formula  space group  case  theory  remark  result  experiment
Zn₃Sb₂  P3̄m1  -  DFT (PBEsol)  -  formation energy 0.07 eV/atom  Zn3Sb2 (phase not stated): formation enthalpy -30.5 kJ/mol, or -0.0632 eV/atom (298 K)
Ti₂ZnGa  P4/mmm  +1.2% biaxial strain in the (001) plane  r2SCAN meta-GGA  -  volume 15.4 Å³/atom  -
BeAg₂SnTe₄  Ama2  -  r2SCAN meta-GGA  -  density 5.784 g/cm³; mean distance to the nearest neighbour 2.612 Å; lattice constant a 8.893 Å; lattice constant b 8.960 Å; lattice constant c 12.31 Å  -
K₃Ba₆SbP₂O₃  C2/m  -  MACE-MPA-0 (machine-learned potential)  -  formation energy -1.41 eV/atom  -
Cr₄N₃  I4/mmm  -  SevenNet-0 (machine-learned potential)  without LO-TO splitting  highest zone-center phonon 529 cm-1  -
CdIn₇  Fm3̄m  -  HSE06 hybrid DFT  doubtful  density of states within about 0.2 eV of the Fermi level 0.440 states/eV per atom  -
YbCo2Ga2  I4/mmm  -  DFT (PBEsol)  -  volume 15.5 Å³/atom  -
Hf₄TeSe₃  P1  -  MS-B86bl  doubtful: it includes the strain energy of another functional's geometry  energy relative to the C2 order -7.147 meV/atom  -